Calculated properties

Q: What does r2SCAN + Landauer transport give for Ti impurity at the fcc Ir Σ9 (114)[1-10] symmetric tilt GB (substitutional at Ir site, 3.19 solute atoms/nm²) (remark: this method missed its lab check on pure metals' clean boundaries; a lower structure may exist; may not be converged)?
A: The increase in resistance-area product over the clean boundary is 0.19 fΩ m², the RA is 0.740 fΩ m², the ⟨R⟩, average electron reflection probability is 60.3 % and the Landauer G/A is 0.8147 ×10¹⁵ S/m².

Q: What does PBEsol with spin–orbit coupling + Landauer transport give for Ti segregated to the Σ3 (111)[1-10] symmetric tilt GB in body-centred cubic W (substitutional at W site, 5.75 solute atoms/nm²) (remark: the same calculation in r2SCAN missed its lab check on pure metals' clean boundaries; the solute hardly binds there; the solute's site lies off the boundary plane; the functionals differ widely on the added resistance; may not be converged)?
A: The increase in resistance-area product over the clean boundary is 0.52 fΩ m², the RA is 1.96 fΩ m², the ⟨R⟩, average electron reflection probability is 60.9 % and the Landauer G/A is 0.3101 ×10¹⁵ S/m².

Q: What does PBEsol + Landauer transport give for Al at the hcp Ru Σ7(0001) twist boundary (substitutional at Ru site, 2.26 solute atoms/nm²) (remark: the same calculation in r2SCAN missed its lab check on pure metals' clean boundaries; may not be converged)?
A: The increase in resistance-area product over the clean boundary is 0.17 fΩ m², the RA is 0.795 fΩ m², the ⟨R⟩, average electron reflection probability is 57.1 % and the Landauer G/A is 0.7185 ×10¹⁵ S/m².

Task: estimate the PBEsol + Landauer transport result for magnesium at a Σ3 (110) twist grain boundary in body-centered cubic molybdenum (substitutional at Mo site, 1.19 solute atoms/nm²) (remark: the same calculation in r2SCAN missed its lab check on pure metals' clean boundaries; the solute hardly binds there; the solute's site lies off the boundary plane; may not be converged).
Answer: increase in resistance-area product over the clean boundary 0.11 fΩ m², RA 0.851 fΩ m², ⟨R⟩, average electron reflection probability 50.5 % and Landauer G/A 0.5930 ×10¹⁵ S/m²